Calculated properties

crystal; space group; method; remark; magnetization M [μB/atom]
Tl8ZnSn7P8S32; P1, no. 1; HSEsol; -; 0.00
V6Si5; Ibam, no. 72; GGA-PBEsol; -; 0.00
MgHgTe2; I-42d, no. 122; r²SCAN; -; 0.00
Fe5Ga3Ge2; C2/m; r²SCAN; -; 0.00
La3B6C2N; C2/m, no. 12; r²SCAN; -; 0.00
Sr3W2O9; C2/c; r2SCANh; -; 0.00
TiS; P4/nmm, no. 129; r²SCAN; the magnetic order is undecided; 0.14
Ca2ZnP2; Cmc2_1, no. 36; r2SCAN+rVV10; -; 0.00
AgIn3P2Te2; P-4m2, no. 115; r2SCAN+rVV10; -; 0.00
Sc7In8HfSe16; C2/m; HSEsol; -; 0.00
Ca2LaAg3; Cmmm, no. 65; r²SCAN; -; 0.00
AgAuSe; C2/m; r²SCAN; -; 0.00